DFT results

1. Pd<sub>7</sub>InSe<sub>2</sub> in I4/mmm: r2SCAN interband ε2 (0.5 eV) 58, interband ε2 (0.75 eV) 47, interband ε2 (1 eV) 47, interband ε2 (1.25 eV) 38, interband ε2 (1.5 eV) 31, interband ε2 (2 eV) 16
2. AgZn<sub>8</sub> in C2/m: r2SCAN interband ε2 (0.5 eV) 80, interband ε2 (0.75 eV) 30, interband ε2 (1 eV) 33, interband ε2 (1.25 eV) 48, interband ε2 (1.5 eV) 50, interband ε2 (2 eV) 39
3. Sr<sub>3</sub>Pd<sub>6</sub>Ga<sub>2</sub> in Im-3m: r2SCAN interband ε2 (0.5 eV) 67, interband ε2 (0.75 eV) 36, interband ε2 (1 eV) 32, interband ε2 (1.25 eV) 21, interband ε2 (1.5 eV) 16, interband ε2 (2 eV) 12
4. Y4Te3S in Cmmm: r²SCAN+rVV10 interband ε2 (0.5 eV) 36, interband ε2 (0.75 eV) 19, interband ε2 (1 eV) 25, interband ε2 (1.25 eV) 18, interband ε2 (1.5 eV) 13, interband ε2 (2 eV) 7.8
5. cubic Laves phase DyMn<sub>2</sub>: r2SCAN interband ε2 (3 eV) 12, interband ε2 (5 eV) 6.5
6. BaMgPdGe<sub>2</sub> in I-4m2: r2SCAN interband ε2 (3 eV) 9.1, interband ε2 (5 eV) 8.3
7. RhV2S6 in C2/m: r²SCAN+rVV10 interband ε2 (0.5 eV) 19, interband ε2 (0.75 eV) 8.4, interband ε2 (1 eV) 11, interband ε2 (1.25 eV) 14, interband ε2 (1.5 eV) 14, interband ε2 (2 eV) 12
8. Cu<sub>3</sub>Ni<sub>4</sub>ZrO<sub>12</sub> in Im-3: r²SCAN+U interband ε2 (3 eV) 4.7, interband ε2 (5 eV) 4.0